First-principles data

Zn2Sn2SbP3 in #5; optB88-vdW (remark: doubtful: it includes the strain energy of another functional's geometry); enthalpy of mixing ΔH_mix from the I-42d end members ZnSnP2 and ZnSnSb2: 29.95 meV atom⁻¹
VRu2Zn in #123; vdW-DF3-opt2; θD from the mean sound velocity: 424.4 K
HfTi2S3 in P-62c; HSE06 hybrid DFT; ΔHf: -1.64 eV/atom
Co4Ni2Pt3 in #12; r2SCAN meta-GGA; mean interatomic distance between nickel and its 12 nearest neighbouring atoms: 2.595 Å; mean interatomic distance between cobalt and its 12 nearest neighbouring atoms: 2.591 Å
AlB2N3 in P3m1, +2% biaxial strain in the (11-20) plane; DFT-LDA; volume: 7.4 Å^3/atom
AcBr2I in #63; r2SCAN meta-GGA; electron band mass: 0.62 m_e
VCu in #123, keeping the VPt lattice; HSE06 hybrid DFT; theoretical VBM–CBM gap: 0.00 eV
W2Ti2Si3Ge in #6; mBEEF; average DOS within approximately ±0.2 eV of the Fermi level: 0.459 states/eV per atom
Mn4CP in #97; DFT (PBEsol); total magnetic moment per atom: 0.46 μB/atom
Hf3NbRu2Zn2 in #107; PET-OMAD-S (machine-learned potential); bulk modulus: 152 GPa
Hf2ZrVN4 in #99; HSE06 hybrid DFT (remark: not the ground state; doubtful); ΔHf: -1.71 eV/atom
rhombohedral Bi in #166, under biaxial strain of -0.8% in the (11-20) plane; DFT-LDA; average DOS within approximately ±0.2 eV of the Fermi level: 0.092 states/eV per atom
La6MoSe12 in #148; HSE06 hybrid DFT; ΔHf: -1.73 eV/atom
CoPtSi4 in #123, under 9 GPa; r2SCAN meta-GGA; a-axis length: 3.748 Å; unit-cell parameter c: 5.747 Å; calculated density: 7.537 g/cc; average nearest-neighbor distance: 2.307 Å; smallest first-neighbour distance of platinum: 2.450 Å; maximum first-shell bond length around platinum: 2.450 Å
BaSr2Pb3SeS5 in #8; DFT (PBEsol); ΔHf: -1.34 eV/atom
NbP in #62, keeping the WP lattice; PBEsol+DMFT; largest long-lived d-shell local moment in the paramagnetic state: 0.064 Bohr magnetons; instantaneous d-shell moment (maximum over sites): 1.707 Bohr magnetons; quasiparticle mass enhancement 1/Z: 1.078
In3AlSbAs3 in Cm; r2SCAN meta-GGA; volume: 28.5 Å^3/atom
TaRuPt4 in #216, keeping the TaRuNi4 lattice; r2SCAN meta-GGA; lowest optical phonon frequency at Γ (imaginary shown as negative): -118.5 cm-1
AlB3P2Sb2 in #35, under 3 GPa; HSE06 hybrid DFT; lowest optical phonon frequency at Γ (imaginary shown as negative): 109.0 cm-1
CsTlY2Se4 in P-6m2; HSE06 hybrid DFT; electron band mass: 0.65 m_e
stannite Cu2ZnSiTe4 in I-42m, +1.5% uniaxial strain along [110], other dimensions held; DFT (PBEsol) (remark: without LO-TO splitting); maximum zone-center phonon frequency (no LO-TO splitting): 338 cm-1
Ba2Nb2O7 in C2/m; r2SCAN meta-GGA; theoretical lowest direct bandgap: 4.824 eV
W2TaB2 in #127; DFT (PBEsol); ΔHf: -0.41 eV/atom
Cd2SnGeP4 in #82, under biaxial strain of +2.4% in the (100) plane; DFT (PBEsol); strain-induced change in total energy: 7.489 meV atom⁻¹; average in-plane stress (tensile positive): 2.077 GPa